First-principles data

Pd6CuSn (P4/mmm); r²SCAN; electrons per atom (filled shells, Pd 4d) 9.4; band centre from the Fermi level (filled shells, Pd 4d) -2.64 eV; electrons per atom (filled shells, Cu 3d) 9.7; band centre from the Fermi level (filled shells, Cu 3d) -2.12 eV; electrons per atom (filled shells, Sn 5s) 1.3; band centre from the Fermi level (filled shells, Sn 5s) -8.07 eV
Ti6PtSe2 (P-62m); r²SCAN; electrons per atom (filled shells, Ti 3d) 3.0; band centre from the Fermi level (filled shells, Ti 3d) -1.77 eV; electrons per atom (filled shells, Pt 5d) 8.7; band centre from the Fermi level (filled shells, Pt 5d) -4.77 eV; electrons per atom (filled shells, Se 4p) 4.5; band centre from the Fermi level (filled shells, Se 4p) -5.91 eV
CaAgZnSn2 (I-4m2); r²SCAN; electrons per atom (filled shells, Ag 4d) 9.8; band centre from the Fermi level (filled shells, Ag 4d) -5.43 eV; electrons per atom (filled shells, Zn 3d) 10; band centre from the Fermi level (filled shells, Zn 3d) -7.83 eV; electrons per atom (filled shells, Sn 5s) 1.6; band centre from the Fermi level (filled shells, Sn 5s) -7.90 eV
MgZrBi2 (P4/mmm); r²SCAN+rVV10; electrons per atom (filled shells, Zr 4d) 3.3; band centre from the Fermi level (filled shells, Zr 4d) -1.67 eV; electrons per atom (filled shells, Bi 6s) 1.8; band centre from the Fermi level (filled shells, Bi 6s) -11.24 eV; electrons per atom (filled shells, Bi 6p) 3.7; band centre from the Fermi level (filled shells, Bi 6p) -3.13 eV
PrRuGe (P4/nmm); r²SCAN; electrons per atom (filled shells, Ge 4p) 2.8; band centre from the Fermi level (filled shells, Ge 4p) -3.01 eV
YbAcON (Pca21); r²SCAN; electrons per atom (filled shells, Yb 5d) 1.0; band centre from the valence band top (filled shells, Yb 5d) -4.37 eV; electrons per atom (filled shells, Yb 4f) 13.7; band centre from the valence band top (filled shells, Yb 4f) -0.15 eV; electrons per atom (filled shells, Ac 6d) 1.3; band centre from the valence band top (filled shells, Ac 6d) -3.25 eV
Hf3Mn2Au (P4/mmm); r²SCAN; electrons per atom (filled shells, Hf 5d) 3.2; band centre from the Fermi level (filled shells, Hf 5d) -2.16 eV; electrons per atom (filled shells, Mn 3d) 5.7; band centre from the Fermi level (filled shells, Mn 3d) -2.35 eV; electrons per atom (filled shells, Au 5d) 9.5; band centre from the Fermi level (filled shells, Au 5d) -5.45 eV
NdIrP (I4_1md); r²SCAN; electrons per atom (filled shells, Nd 5d) 2.1; band centre from the Fermi level (filled shells, Nd 5d) -2.95 eV; electrons per atom (filled shells, Ir 5d) 8.1; band centre from the Fermi level (filled shells, Ir 5d) -2.87 eV; electrons per atom (filled shells, P 3p) 3.6; band centre from the Fermi level (filled shells, P 3p) -4.20 eV
CaCoC2 (Cc); r²SCAN; electrons per atom (filled shells, Co 3d) 7.8; band centre from the Fermi level (filled shells, Co 3d) -2.11 eV; electrons per atom (filled shells, C 2p) 3.5; band centre from the Fermi level (filled shells, C 2p) -4.85 eV
K4RaCl6 (Cmcm); r²SCAN+rVV10; electrons per atom (filled shells, K 3p) 6.0; band centre from the valence band top (filled shells, K 3p) -10.94 eV; electrons per atom (filled shells, Cl 3p) 5.8; band centre from the valence band top (filled shells, Cl 3p) -0.65 eV
TiMoSn4 (I4/mcm); r²SCAN; electrons per atom (filled shells, Sn 5p) 2.6; band centre from the Fermi level (filled shells, Sn 5p) -3.10 eV
Ta5Nb6W (Immm); r²SCAN; electrons per atom (filled shells, Ta 5d) 3.9; band centre from the Fermi level (filled shells, Ta 5d) -1.66 eV; electrons per atom (filled shells, Nb 4d) 4.3; band centre from the Fermi level (filled shells, Nb 4d) -1.77 eV; electrons per atom (filled shells, W 5d) 4.9; band centre from the Fermi level (filled shells, W 5d) -1.88 eV
KIF6 (R-3); r²SCAN; electrons per atom (filled shells, K 3p) 6.0; band centre from the valence band top (filled shells, K 3p) -10.95 eV; electrons per atom (filled shells, I 5p) 1.7; band centre from the valence band top (filled shells, I 5p) -6.75 eV; electrons per atom (filled shells, F 2p) 5.5; band centre from the valence band top (filled shells, F 2p) -3.46 eV
Zr3Ru2IrGa3 (P-62m); r²SCAN; electrons per atom (filled shells, Zr 4d) 2.9; band centre from the Fermi level (filled shells, Zr 4d) -2.36 eV; electrons per atom (filled shells, Ru 4d) 7.4; band centre from the Fermi level (filled shells, Ru 4d) -2.33 eV; electrons per atom (filled shells, Ir 5d) 8.0; band centre from the Fermi level (filled shells, Ir 5d) -2.92 eV
Bi2CmO4I (P4/mmm); r²SCAN; electrons per atom (filled shells, Cm 5f) 7.1; band centre from the valence band top (filled shells, Cm 5f) -1.22 eV; electrons per atom (filled shells, O 2p) 4.9; band centre from the valence band top (filled shells, O 2p) -3.30 eV; electrons per atom (filled shells, I 5p) 5.5; band centre from the valence band top (filled shells, I 5p) -2.05 eV
C8H8N2Se (P2_1/c); r²SCAN+rVV10; electrons per atom (filled shells, Se 4p) 4.4; band centre from the valence band top (filled shells, Se 4p) -1.13 eV
Sc3Bi2Se (Fddd); r²SCAN; electrons per atom (filled shells, Se 4p) 4.8; band centre from the Fermi level (filled shells, Se 4p) -5.04 eV
Hf2RuIr (P4/mmm); r²SCAN; electrons per atom (filled shells, Hf 5d) 2.9; band centre from the Fermi level (filled shells, Hf 5d) -3.64 eV; electrons per atom (filled shells, Ru 4d) 7.4; band centre from the Fermi level (filled shells, Ru 4d) -3.20 eV; electrons per atom (filled shells, Ir 5d) 7.9; band centre from the Fermi level (filled shells, Ir 5d) -3.80 eV
MoPt5Zn4 (P4/mmm); r²SCAN; electrons per atom (filled shells, Mo 4d) 5.2; band centre from the Fermi level (filled shells, Mo 4d) -2.97 eV; electrons per atom (filled shells, Pt 5d) 9.2; band centre from the Fermi level (filled shells, Pt 5d) -3.64 eV; electrons per atom (filled shells, Zn 3d) 10; band centre from the Fermi level (filled shells, Zn 3d) -7.45 eV
Ca2NiRh2 (Immm); r²SCAN; electrons per atom (filled shells, Ni 3d) 8.9; band centre from the Fermi level (filled shells, Ni 3d) -1.32 eV; electrons per atom (filled shells, Rh 4d) 8.7; band centre from the Fermi level (filled shells, Rh 4d) -2.30 eV
LaRhPdGa2 (I-4m2); r²SCAN; electrons per atom (filled shells, La 5d) 2.0; band centre from the Fermi level (filled shells, La 5d) -2.57 eV; electrons per atom (filled shells, La 4f) 0.2; band centre from the Fermi level (filled shells, La 4f) -1.88 eV; electrons per atom (filled shells, Rh 4d) 8.3; band centre from the Fermi level (filled shells, Rh 4d) -2.54 eV
K4U3MoO12 (I4/mmm); r²SCAN+U; electrons per atom (filled shells, K 3p) 6.0; band centre from the valence band top (filled shells, K 3p) -12.87 eV; electrons per atom (filled shells, U 6d) 1.7; band centre from the valence band top (filled shells, U 6d) -4.22 eV; electrons per atom (filled shells, U 5f) 2.5; band centre from the valence band top (filled shells, U 5f) -2.65 eV
C22H28N6O8Zn (P-1); r²SCAN+rVV10; electrons per atom (filled shells, N 2p) 3.4; band centre from the valence band top (filled shells, N 2p) -4.52 eV; electrons per atom (filled shells, H 1s) 0.6; band centre from the valence band top (filled shells, H 1s) -5.88 eV; electrons per atom (filled shells, Zn 3d) 10; band centre from the valence band top (filled shells, Zn 3d) -3.93 eV
Sc4SnS2 (Cmcm); r²SCAN; electrons per atom (filled shells, S 3p) 4.7; band centre from the Fermi level (filled shells, S 3p) -5.51 eV
C16H12BClN2 (P2_1); r²SCAN+rVV10; electrons per atom (filled shells, N 2p) 3.8; band centre from the valence band top (filled shells, N 2p) -6.47 eV; electrons per atom (filled shells, Cl 3p) 5.1; band centre from the valence band top (filled shells, Cl 3p) -4.90 eV
Hf3Ni3PdAs4 (Pm); r²SCAN; electrons per atom (filled shells, As 4s) 1.5; band centre from the Fermi level (filled shells, As 4s) -12.36 eV; electrons per atom (filled shells, As 4p) 3.8; band centre from the Fermi level (filled shells, As 4p) -4.55 eV
KSrScCl6 (P-31c); r²SCAN+rVV10; electrons per atom (filled shells, K 3p) 6.0; band centre from the valence band top (filled shells, K 3p) -10.90 eV; electrons per atom (filled shells, Sc 3d) 1.5; electrons per atom (filled shells, Cl 3p) 5.6; band centre from the valence band top (filled shells, Cl 3p) -1.09 eV
Gd2MoO6 (I41/acd); r²SCAN; electrons per atom (filled shells, Gd 5d) 1.1; band centre from the valence band top (filled shells, Gd 5d) -2.39 eV; electrons per atom (filled shells, Gd 4f) 7.1; band centre from the valence band top (filled shells, Gd 4f) -2.12 eV; electrons per atom (filled shells, Mo 4d) 3.4; band centre from the valence band top (filled shells, Mo 4d) -4.82 eV
La2TiRh4Si3 (P-4m2); r²SCAN; electrons per atom (filled shells, La 5d) 2.2; band centre from the Fermi level (filled shells, La 5d) -2.64 eV; electrons per atom (filled shells, La 4f) 0.2; band centre from the Fermi level (filled shells, La 4f) -2.08 eV; electrons per atom (filled shells, Ti 3d) 2.8; band centre from the Fermi level (filled shells, Ti 3d) -2.16 eV
Y4TlIn3 (P4/mmm); r²SCAN; electrons per atom (filled shells, In 5s) 1.2; band centre from the Fermi level (filled shells, In 5s) -5.94 eV; electrons per atom (filled shells, In 5p) 2.2; band centre from the Fermi level (filled shells, In 5p) -2.26 eV
K3NdBi2Se6 (C2/m); r²SCAN+rVV10; electrons per atom (filled shells, Se 4p) 4.8; band centre from the valence band top (filled shells, Se 4p) -1.42 eV
La3MgCu2 (P4/mmm); r²SCAN; electrons per atom (filled shells, La 5d) 2.5; band centre from the Fermi level (filled shells, La 5d) -1.65 eV; electrons per atom (filled shells, La 4f) 0.2; band centre from the Fermi level (filled shells, La 4f) -1.24 eV; electrons per atom (filled shells, Cu 3d) 9.7; band centre from the Fermi level (filled shells, Cu 3d) -3.06 eV